First-principles data

Compound & Symmetry & System & Method & Remark & Result \\
\hline
CaIPSr & R3m & calcium-site lanthanum, 1-in-7 replacement & WC & - & calculated widest gap near the Fermi level 1.435 eV; calculated gap between filled and empty levels 0.000 eV \\
IRb$_{8}$Sn$_{4}$Te$_{19}$ & Cm & - & HSE & - & calculated widest gap near the Fermi level 0.584 eV; calculated gap between filled and empty levels 0.000 eV \\
Al$_{2}$AsGa$_{2}$P$_{3}$ & Cmm2 & - & GGA-PBEsol & - & calculated widest gap near the Fermi level 1.185 eV; calculated gap between filled and empty levels 1.185 eV \\
Ag$_{2}$AsCuS$_{4}$ & I$\bar{4}$ & silver-site gold (site 1 of 2), 1-in-8 replacement & HSE & doubtful & calculated widest gap near the Fermi level 1.404 eV \\